First-principles data

Compound & Symmetry & System & Method & Net magnetic moment [μB per atom] \\
\hline
Cr$_2$O$_6$PbSi & P4mm & lattice fixed to that of PbCr$_2$GeO$_6$ & rev-vdW-DF2 & 0.40 \\
F$_{12}$MnSb$_2$ & - & 2D form, uniaxially strained in-plane by +0.75%, normal to a shortest lattice vector & DFT (r2SCAN) & 0.33 \\
CoMnNi$_2$ & Pmmm & +1.5% biaxial (010) strain at constant perpendicular cell length & DFT-PBEsol & 0.00 \\
NbCo2 & P-3m1 & on the lattice of VCo2 & DFT-PBE & 0.73 \\
CuFe$_2$O$_6$Sr$_3$ & P4/mmm & - & DFT-PBE & 0.50 \\
As$_3$NaNiO$_9$ & P$\bar{6}$c2 & - & PBE+U & 0.00 \\
Co$_6$RhRu & Pmm2 & sheared by +5.4% between the [010] and [001] axes & DFT (r2SCAN) & 1.43 \\
O$_4$SnV & Pnc2 & - & rSCAN & 0.17 \\